Simulation summary

We ran r2SCAN meta-GGA on orthorhombic ordered Hf₀.₅Ti₀.₅Ta₃Si₂ (#38) and found that its Ti–neighbour distance averaged over the 15 closest atoms is 3.013 Å. When Hf3TiGe2 (Fmm2) is calculated with r2SCAN meta-GGA, the Ti–neighbour distance averaged over the 15 closest atoms is 3.163 Å.